DFT results

| Compound | Symmetry | System | Theory | Remark | Result |
|---|---|---|---|---|---|
| Al3 Au1 Cu2 | No. 123 | - | DFT (LDA) | - | density of states within about 0.4 eV of the Fermi level 0.266 states/eV per atom |
| N2 Ta1 W1(11-20) surface | No. 156 | 4.5 Å thick layer | HSE03 | - | work function 3.6 eV |
| ordered ZrHf2Se0.5S0.5 | No. 38 | - | r2SCAN+SOC | - | volume 20 Å³/atom |
| Au3 K1 Li1 Na1 P2 | No. 160 | - | DFT-PBEsol | - | density 6.892 g/cm³; mean distance to the nearest neighbour 2.612 Å; lattice constant a 5.752 Å; lattice constant c 18.21 Å; mean distance from Na to its 14 nearest neighbours 3.322 Å; mean distance from Li to its 14 nearest neighbours 3.327 Å |
| Y2MnSe4 | I41/amd | Fe substituting for Mn, 1 in 4 | DFT-r2SCAN | doubtful | theoretical widest gap near the Fermi level 0.550 eV; theoretical gap between filled and empty levels 0.550 eV |
| Ba3TiSn2O9 | P-3m1 | Pb substituting for Sn, 1 in 4 | DFT-r2SCAN | - | lattice constant a 5.816 Å; lattice constant c 7.132 Å; mean distance from the doped site to its 6 nearest neighbours 2.151 Å; change in volume per atom 1.819 % |
| NiAs-type AlP | P63/mmc | (10-10) surface, 12.4 Å film | MGGAC | - | work function 6.1 eV |
| C3 Hf8 N2 | No. 12 | sulfur replacing carbon (site 2 of 2), 1/6 substitution | rev-vdW-DF2 | - | density of states within about 0.4 eV of the Fermi level 0.445 states/eV per atom |
| Y3As2Bi | P-3m1 | - | DFT-r2SCAN | - | lattice constant a 4.210 Å; lattice constant c 10.48 Å |
| hcp nickel(10-11) surface | - | 3.7 Å thick layer | TASK | - | density of states within about 0.2 eV of the Fermi level 1.458 states/eV per atom; spin polarisation near the Fermi level -83.67 %; largest spin moment on one atom 0.913 μB |
| SnGeSi6 | P3m1 | neutral O interstitial, 32-atom cell | DFT-r2SCAN | - | largest shift of a host atom 0.370 Å |
| CsO3 | P21/c | (001) surface, 7.7 Å film | DFT-HSE06 | - | theoretical smallest direct gap 1.279 eV |
| Co2Fe | I4/mcm | (101) surface, 5.1 Å film | TASK | - | density of states within about 0.2 eV of the Fermi level 0.766 states/eV per atom; spin polarisation near the Fermi level -66.97 %; largest spin moment on one atom 3.210 μB |
| iridium monoboride | - | (11-20) surface slab, around 14 angstroms thick, outermost iridium swapped out for rhodium | HISS | - | work function 5.2 eV |
| NbCuSe2 | P63mc | (11-20) surface, 8.8 Å film | DFT-HSE06 | - | theoretical smallest direct gap 0.432 eV |
| Cs3Ca3SeI8 | P1 | middle pair | DFT-HSE06 | - | theoretical widest gap near the Fermi level 2.942 eV; theoretical gap between filled and empty levels 2.942 eV |
| Al2 Ni1 | - | (100) surface slab, ~8 Å thick ({100} of the parent tetragonal lattice), outermost Al replaced by In | optB88-vdW | - | theoretical band gap 0.0 eV |
| As1 Cs1 Zn1 | No. 187 | neutral arsenic self-interstitial, 36-atom host supercell, chemical potentials taken from the elemental phases | DFT-HSE06 | doubtful: it includes the strain energy of another functional's geometry | defect formation energy 1.7 eV |
| La2Zn7Ga | P-4m2 | neutral Zn vacancy (site 2 of 5), 30-atom cell | DFT-r2SCAN | - | density of states within about 0.4 eV of the Fermi level 0.552 states/eV per atom |
| As4 S3 Si1 Y8 | No. 166 | antimony replacing arsenic (site 1 of 2), 1/8 substitution | PET-MAD-S 1.6 (machine-learned potential) | - | substitution energy 1.0 eV |
| H3 K1 O2 | No. 14 | neutral oxygen vacancy (3-fold site), 24-atom host supercell, chemical potentials taken from the elemental phases | TM | doubtful: it includes the strain energy of another functional's geometry | defect formation energy 3.7 eV |
| Au1 Pd2 Rh1 Sc4 | No. 166 | - | DFT-r2SCAN | - | density of states within about 0.2 eV of the Fermi level 0.585 states/eV per atom |
| ordered In0.5Al0.5P0.5Sb0.5(010) surface | No. 9 | 8.5 Å thick layer | GW (G0W0@r2SCAN) | - | theoretical band gap 2.0 eV |
| Y6TaNbO14 | C2 | - | DFT-PBEsol | - | mean electron mass 1.24 m_e |
| RbLiHgF6 | P312 | (11-20) surface, 10.8 Å film | DFT (LDA) | doubtful: it includes the strain energy of another functional's geometry | surface energy 0.3 J/m2 |
| Co1 Fe2 | No. 139 | manganese replacing cobalt, 1/9 substitution | r2SCAN+rVV10 | - | density of states within about 0.4 eV of the Fermi level 0.407 states/eV per atom; spin polarisation near the Fermi level -31.54 %; largest spin moment on one atom 3.002 μB |
| Cd1 Sb2 Si1 | - | (110) surface slab, thickness ≈ 9 Å, indices referred to the ordered cell, As substituted for the outermost Sb | DFT-PBEsol | - | mean distance to the nearest neighbour 2.526 Å; height between the outermost atoms 7.288 Å; distance from a replaced site to the nearest atom of the rest of the film 2.274 Å |
| Al1 Ca1 Ni1 | - | (010) surface slab, thickness ≈ 8 Å, indices referred to the ordered cell, Co substituted for the outermost Ni | DFT-r2SCAN | - | density of states within about 0.2 eV of the Fermi level 0.677 states/eV per atom; spin polarisation near the Fermi level -10.06 %; largest spin moment on one atom 1.640 μB |
| ordered ZnS0.5Se0.5 | No. 25 | - | TASK | - | theoretical widest gap near the Fermi level 3.226 eV; theoretical gap between filled and empty levels 3.226 eV |
| Rh6SnSb | Fm-3m | - | DFT-HSE06 | - | density of states within about 0.4 eV of the Fermi level 0.532 states/eV per atom |
| Ba1 Cl4 Zn1(001) surface | No. 60 | 6.8 Å thick layer | DFT-PBEsol | - | theoretical smallest direct gap 4.809 eV |
| ordered Ga0.5Al0.5N(100) surface | No. 29 | 10.9 Å thick layer | DFT-r2SCAN | - | ionization energy 5.8 eV |